Computed values

crystal & symmetry & system & theory & result \\
\hline
orthorhombic BiGa2SbO8 & Immm & - & r2SCAN & transverse speed of sound in a polycrystal 3.608 km/s; elastic Debye temperature 534.5 K \\
orthorhombic Fe2Ni3Co5 & Amm2 & - & SevenNet-0 (machine-learned potential) & energy of formation 0.00 eV per atom \\
tetragonal MnCo & P4/mmm & at the lattice parameters of IrMn & HSE06 & calculated band gap 0.00 eV \\
trigonal Co2Fe7 & P-3m1 & - & EAM (force field) & elastic constant C44 65.51 GPa; Poisson's ratio (Hill average) 0.315; longitudinal speed of sound in a polycrystal 5.893 km/s; transverse speed of sound in a polycrystal 3.064 km/s; elastic Debye temperature 451.4 K \\
hexagonal YCsO2 & P63/mmc & at a pressure of 10 GPa & r2SCANh & calculated smallest direct gap 4.447 eV \\
Pt3PdNi4 & Pmm2 & - & PET-OMat-S (machine-learned potential) & volume 13.3 Å³ per atom \\
tetragonal AlCuMg2Te4 & I-42m & - & LDA & volume 29.0 Å³ per atom \\
tetragonal PtFeHf2Sb2 & I-42d & - & r2SCAN+rVV10 & volume 19.7 Å³ per atom \\